DFT results

3C-silicon carbide, C interstitial (C$_{\mathrm{i}}$), spin-polarized, total moment 1 μB at charge state +1 and 2 μB at charge state 0 by hybrid DFT (HSE06) (remark: the spin is unsure) => donor level (+/0) above E$_{v}$ 1.74 eV, donor ionization energy (+/0) 0.49 eV
single Mn adatom on monolayer WSe$_{2}$ under 3% of biaxial tension by HSE06+D3(BJ)//r²SCAN+rVV10 (remark: the same calculation in r2SCAN+rVV10 missed its lab check on metal adatoms) => ΔE$_{ads}$ from the free atom (negative = exothermic) -0.642 eV
H$_{3}$PO$_{4}$-promoted Si–O bond cleavage by water in the titanium silicate cluster SiF$_{3}$-OTi(OH)$_{3}$ in aqueous solution, 3 added explicit waters, c(etchant) = 1 mol/L, along the associative path by r²SCAN-D4/SMD//B3LYP-D4 (remark: this method missed its lab check; the change with temperature is unreliable; the metal has fewer neighbors than in many solids, so may react far more easily than its film; the metal may hold too few waters; forms with a further bridge, which can be much lower, were left out) => log₁₀(k$_{TST}$/s⁻¹) per bond (80 °C, [etchant] = 1 M) 4.7, log₁₀(k$_{TST}$/s⁻¹) per bond (160 °C, [etchant] = 1 M) 4.7
Se-site-doped 2H-WSe$_{2}$ (P63/mmc) with an atomic ratio Br/(Se + Br) of 1% (3.2×10²⁰ cm⁻³), bulk layered host, neutral dopants in periodic supercell geometry, lattice parameters held at undoped r2SCAN+rVV10 values, site sym. 3m by r²SCAN+rVV10 (remark: not checked against measurements) => mean radius R$_{1}$ of the first coordination shell of Br 2.614 Å, Br off-centering distance 0.09 Å, average bond length of the replaced host atom before doping 2.533 Å
the reaction Zr(CH3C(CH2)CH3)CpCl2* → ZrCpCl2* + CH3C(CH2)CH3* on Al-terminated D023-ZrAl3(110) by rev-vdW-DF2 (remark: this method missed its lab check; a bond is so stretched that an adsorbate may be little more than its pieces) => activation barrier relative to the adsorbed reactant 0.28 eV
amorphous SiO$_{2}$ surface with 4.1 OH groups per nm², band of the bend of OH bonded to Si (mixed with the Si-O stretch of OH bonded to Si; the lower in wavenumber of 2 such; one mode per cell) at the reacting site before the step O-H* + O-SiH3* → (O)2SiH2* + H2 (earlier: SiH3(NiPr2) binds at O-H and loses NiPr2 as HNiPr2), simulation cell of 1.5 nm² by DFT (PBEsol) (remark: not checked against measurements; one small patch, and a learned potential made the glass; rough, from few k-points) => per-cell infrared absorption intensity summed over x and y in the surface plane 61 km/mol
Cl-substituted ZnSe (F-43m, 1.56% Cl occupancy on the Se site, 3.4×10²⁰ cm⁻³), periodic dopants in the neutral charge state, lattice vectors of the r2SCAN-relaxed undoped host, spin-orbit effects omitted by LAK on r²SCAN geometries (remark: not checked against measurements) => E$_{F}$ relative to the CB edge (undoped host, equal number of excess electrons, jellium countercharge) 0.803 eV
adatom of vanadium on free-standing monolayer 2H-WS2 by rev-vdW-DF2 (remark: such values missed their lab check) => double donor level (2+/+) above E$_{v}$ -0.63 eV, double donor level (2+/+) below E$_{c}$ 2.49 eV, charge-state transition energy E(+2/+1) on the absolute vacuum scale -6.56 eV, donor level (+/0) above E$_{v}$ 0.67 eV, donor ionization energy (+/0) 1.19 eV, charge-state transition energy E(+1/0) on the absolute vacuum scale -5.26 eV
decomposition of surface-bound Pt(cyclo-CH$_{2}$CH$_{2}$CHCHCH$_{2}$CHCHCH) to adsorbed Pt and adsorbed cyclo-CH$_{2}$CH$_{2}$CHCHCH$_{2}$CHCHCH on platinum (111) by r²SCAN+rVV10//rev-vdW-DF2 (remark: this method puts whole depositions too far uphill) => reaction energy with each species adsorbed separately 0.38 eV
decomposition of surface-bound HCOOH to surface-bound CHOH and O on Ru(0001) with 5.9 coadsorbed Cl atoms per nm², A = 1.02 nm² by r²SCAN+rVV10//rev-vdW-DF2 (remark: the same calculation in rev-vdW-DF2 missed its lab check on clean surfaces' barriers; an adsorbed state may be short-lived) => reverse reaction barrier with respect to separately adsorbed products 0.95 eV
monoclinic gallium(III) oxide, As interstitial defect (As$_{\mathrm{i}}$), defects of charge +5 at 1 x 10^20 /cm^3, no scattering by free electrons or holes, axis convention a > c > b by HSE06 (partly with r²SCAN force constants) + T-matrix and Boltzmann transport (remark: the same calculation in r2SCAN missed its lab check on dopants that give free carriers; the defect's scattering is probably a little low) => κ$_{L}$ along a at 300 K 8.25 W/m·K, κ$_{L}$ along b at 300 K 11.4 W/m·K, lattice contribution to the thermal conductivity normal to both the a and b axes at 300 K 10.7 W/m·K
baddeleyite (zirconium dioxide), Cl–F defect pair (Cl$_{\mathrm{O}}$–F$_{\mathrm{O}}$), charge state 0, at the O site coordinated by 3 Zr at 2.05–2.16 Å by DFT (r2SCAN) (remark: such values missed their lab check, which had only other elements) => initial-state shift in Zr 3d core-electron binding energy (ΔCEBE) from its perfect-crystal value, for a single atom 2.0 Å from the defect center -0.91 eV, initial-state shift in Zr 3d core-electron binding energy (ΔCEBE) from its perfect-crystal value, for a single atom 2.6 Å from the defect center 0.28 eV, Zr 3d ΔBE (initial state, defective minus perfect crystal, 2-atom average at 3.0 Å from the defect center) 0.27 eV, initial-state shift in Zr 3d core-electron binding energy (ΔCEBE) from its perfect-crystal value, for a single atom 3.7 Å from the defect center 0.15 eV, initial-state shift in Zr 3d core-electron binding energy (ΔCEBE) from its perfect-crystal value, for a single atom 4.2 Å from the defect center -0.64 eV, initial-state shift in Zr 3d core-electron binding energy (ΔCEBE) from its perfect-crystal value, for a single atom 5.0 Å from the defect center -0.61 eV
reaction SiH3CH3* → CH3* + SiH3* on Si-terminated PtSi(011) (axes b < a < c) precovered with 6.3 Cl per nm², A = 1.58 nm² by optB88-vdW//rev-vdW-DF2 (remark: the same calculation in rev-vdW-DF2 missed its lab check on clean surfaces' barriers; the surface itself rearranges; only an estimate, as no saddle converged) => activation barrier relative to the adsorbed reactant 2.21 eV, reverse reaction barrier with respect to separately adsorbed products 1.86 eV
monoclinic HfO2 (space group P21/c), In on Hf's site next to Sn on Hf's site, charge 0, spin 1/2, about C1 symmetry, nucleus: O with 3 Hf at 2.03 to 2.16 Å, 2.77 Å from the atom with the most spin by hybrid DFT (HSE06) (remark: a lower, rearranged state exists) => local p-channel spin population (PAW-sphere projection) 0.046 electrons
an N vacancy near the interface of Si3N4 on the polar faces of Al0.25Ga0.75N, 5.3 Å into the amorphous Si3N4 from interface 2, the N face, (000-1), of Al0.25Ga0.75N against Si3N4, total charge +2, reaction: H in the N vacancy → the vacancy + H on a nearby anion by HISS + transition-state theory with a kT/h prefactor (remark: one path at one site in one model; a route with other bond changes is lower; the products have a lower arrangement; not checked against measurements) => log10 k$_{r}$ (s⁻¹, ZPE-corrected, T = 125 °C) -3.5, log10 k$_{r}$ (s⁻¹, ZPE-corrected, T = 400 °C) 3.4
gaseous SnH2(CO)⁻, doublet, in loosely held pieces, anion of: carbonyldihydridotin by ωB97X-D3(BJ) => minimum Sn-H distance 1.796 Å, d(Sn–C) 3.963 Å
single Se atom on freestanding graphene with a pore formed by removing one C₆ ring and replacing the 6 edge atoms with O by HSE06-D3(BJ) on r²SCAN+rVV10 geometries (remark: barely checked against measurements) => adsorption energy E$_{ads}$ at the most favourable site (referenced to the free atom, positive means bound) 1.16 eV
diffusion of aluminum along the Σ5 (310)[001] symmetrical tilt grain boundary in body-centered cubic molybdenum by DFT (r2SCAN) (remark: this method missed its lab check) => activation energy for diffusion along [001] (including any defect formation energy) 2.76 eV, activation energy for diffusion along [1$\bar{3}$0] (including any defect formation energy) 2.76 eV, activation energy difference relative to bulk diffusion, along the easiest direction -1.68 eV, E$_{a}$,gb(min) − E$_{a}$,bulk + ΔE$_{seg}$ -1.82 eV
the reaction N2H4* → NH2NH* + H* on Ir(111) precovered with 2.9 CH2CHCH2 per nm², 1.03 nm² cell by harmonic transition-state theory on optB88-vdW//rev-vdW-DF2 (remark: the same calculation in rev-vdW-DF2 missed its lab check on clean surfaces' barriers; the layer rearranges into a higher form than its reference, and a lower one may exist) => log₁₀(k_−1/s⁻¹), reverse step, per site with θ = 1 for each reacting adsorbate, T = 300 °C 4.9
ZnInGaO4 (space group R3m), Ag on Ga's site, ordered model, neutral, 1e20 defects/cm³, averaged over directions by PBEsol (partly with r²SCAN force constants) + T-matrix and Boltzmann transport (remark: the same calculation in r2SCAN missed its lab check; the real, disordered material conducts heat much less well) => κ$_{L}$ at 200 K 29.6 W/m·K, κ$_{L}$ at 400 K 13.5 W/m·K, κ$_{L}$ at 600 K 8.88 W/m·K
Mo-site-doped 2H-MoSe$_{2}$ (P63/mmc) with an atomic ratio Zr/(Mo + Zr) of 4.17% (6.7×10²⁰ cm⁻³), bulk layered structure, periodically repeated neutral impurities, r2SCAN+rVV10 lattice of the pure host, spin-orbit coupling not included by r²SCAN on r²SCAN+rVV10 geometries (remark: not checked against measurements) => doping-induced valence band edge shift (aligned at the host cores) 0.109 eV, retained spectral weight at the valence band maximum (VBM) 87 %, atom-projected weight of Zr at the valence band edge E$_{V}$ 3.1 %, dopant-induced CB edge shift (host-core reference) 0.041 eV, retained spectral weight at the conduction band minimum (CBM) 95 %, Zr character of the CBM 0.3 %
Al$_{3}$Pt$_{2}$ (space group #164), free-standing 0.76 nm diameter [2-1-10] nanowire, modeled as a periodic Al$_{7}$Pt$_{5}$ cell of 12 atoms by DFT (r2SCAN) => mean relative bond-length change Δd/d$_{0}$ on relaxing the ideal bulk-truncated structure -1.6 %, maximum wire width measured from nucleus to nucleus 7.2 Å
interstitial Cu near the interface of HfO2/SiO2 on Si(001) (model 2), 2.4 Å into the amorphous SiO2 from interface 3, the second interface of SiO2 with HfO2, bonded to 2 O at charge +1 by HISS (remark: one site in one model; shallow levels aren't counted) => q for all E$_{F}$ within the Si band gap 1 e
polar Pca2₁ phase of Hf$_{0.5}$Zr$_{0.5}$O$_{2}$ with 3.12 cat.% Ca and 6.25 cat.% Ta, unstressed, one Zr$_{15}$Hf$_{14}$Ta$_{2}$CaO$_{64}$ special quasi-random structure, single-domain, long axis labelled 1, positive 3 along the polarization relative to the fluorite parent phase by DFT (PBEsol) (remark: not checked against measurements) => piezoelectric tensor element e33 -1.38 C/m², piezoelectric tensor element e31 -1.60 C/m², piezoelectric tensor element e32 -1.56 C/m², piezoelectric tensor element e15 -0.22 C/m², piezoelectric tensor element e24 0.77 C/m²
amorphous In-Ga-Zn oxide (In:Ga:Zn = 3:1:1), O atom (bonded to 1 In, 1 Ga and 2 Zn; 2.98 Å from the defect) at an O vacancy with one H 3.6 Å away (charge -1; as H on metal; the missing O was bonded to 3 In; the metals nearest to the vacant site are Ga at 1.7 Å, In at 1.7 Å, In at 2.3 Å, In at 3.1 Å and In at 3.1 Å) by DFT (r2SCAN) (remark: not checked against measurements; a learned potential made the glass; it may ionize in a larger cell; metals trap two of the electrons, and in HSE06 such forms are almost never as stable as charge +1; without the cell's charged background, about 0.2 eV higher per unit of positive charge; with the core hole its sign may differ) => initial-state O 1s core-level binding energy shift relative to the O average in the defect-free film 0.26 eV, initial-state contribution to the O 1s binding energy shift, referenced to the same atom with no defect present 0.20 eV
interstitial Cl near the interface of amorphous Al2O3 on amorphous InGaZnO4, 0.9 Å into the amorphous InGaZnO4 from interface 1, bonded to 1 Ga + 1 Zn at charge +1, bonded to 1 Ga + 1 Zn at charge -1, Fermi level at the VBM of amorphous InGaZnO4, against Cl2 molecules by HISS (remark: one site in one model; includes a wider rearrangement of the stack; the defect moves or rebonds away from this site; not checked against measurements) => defect formation energy E$_{f}$ for q = +1 -1.25 eV, defect formation energy E$_{f}$ for q = 0 0.88 eV
one Cs atom on suspended single-layer 1T-HfS$_{2}$ with a closest-spaced pair of V_S, one per face by rev-vdW-DF2 on r²SCAN+rVV10 geometries (remark: not checked against measurements) => cross-layer diffusion barrier starting at the landing site 3.45 eV
Nb$_{2}$O$_{5}$ glass, reaction Nb-O + HF → Nb-F + H-O of one molecule with one Nb-O bond, reaction product at one 1.79 Å bond chosen for a low-energy saddle point, where the attacked Nb had 6 O neighbours and the leaving O had 2 Nb, its other bond lying at 144° to this one by r²SCAN+rVV10 (remark: a learned potential made the glass; other bonds change too; the molecule falls apart with no barrier; the attacked bond doesn't fully break) => r(Nb_attacked–O_leaving) 2.06 Å, Nb–F distance (attacked atom to the molecule's F) 2.24 Å, distance between the attacking molecule's fluorine and the transferring hydrogen 2.70 Å, r(leaving O···transferred H) 0.97 Å
amorphous indium-gallium oxide (3:1 In:Ga), Ga atom (neighbours O at 1.82, 1.85 and 1.86 Å; H at 1.56 Å; nearest metal Ga at 3.01 Å; 1.56 Å from the defect) at an O vacancy holding two H (charge +2; as one H on metal and a hydroxyl; the missing O was bonded to 2 In and 2 Ga; nearest metals Ga at 1.8 Å, In at 2.4 Å, Ga at 2.4 Å, In at 2.4 Å and Ga at 3.4 Å) by DFT (r2SCAN) (remark: not checked against measurements; a learned potential made the glass; without the cell's charged background, about 0.2 eV higher per unit of positive charge; with the core hole its sign may differ) => initial-state Ga 1s core-level binding energy shift relative to the Ga average in the defect-free film -0.04 eV, initial-state contribution to the Ga 1s binding energy shift, referenced to the same atom with no defect present 0.07 eV
organosilica glass (SiCOH) with equimolar CH3 and Si (model composition Si$_{22}$C$_{22}$O$_{33}$H$_{66}$), one Cl2 molecule, at the transition state in the bottleneck of one simulation cell, centered 1.19 Å from the nearest atom of the unperturbed glass, shortest contact Cl···H 2.64 Å by r²SCAN+rVV10 (remark: the glass is a bond-switching model; for the intact gas, which may also react with the glass; what the saddle joins is unconfirmed; the barrier is only a lower bound for its path; one of the path's saddles is unconfirmed, so the barrier may be too low; a lower path may be missing) => total Bader charge of the molecule -0.01 e, intramolecular bond length 1.981 Å, max. glass-atom displacement 2.53 Å, glass strain energy 0.68 eV
rock-salt MgO with 2 Al for Mg and 1 Mg vacancy in 16 formula units, lowest arrangement found, stress-free, space group I4/mmm by DFT (PBEsol) (remark: not checked against measurements) => ω$_{min}$ of the optical phonons at Γ (31-atom cell, nonanalytic term excluded) 134 cm^-1, highest long-wavelength optical phonon frequency (31-atom cell, no longitudinal-transverse splitting) 673 cm^-1
amorphous In-Ga-Zn oxide (In:Ga:Zn = 2:3:1), Zn atom (bonded to 4 O; 3.90 Å from the defect) at an O vacancy holding one H (charge -1; as H on metal; the missing O was bonded to 1 In, 1 Ga and 1 Zn; nearest metals In at 1.8 Å, Zn at 2.1 Å, Ga at 2.3 Å, In at 3.2 Å and In at 3.3 Å) by DFT (r2SCAN) (remark: such values missed their lab check; a learned potential made the glass; it may ionize in a larger cell; metals trap two of the electrons, and in HSE06 such forms are almost never as stable as charge +1; includes a lasting rearrangement of the glass; the sign means little, as η is near 1) => ⁶⁷Zn quadrupolar coupling constant C_Q -19.0 MHz, EFG asymmetry parameter η 0.90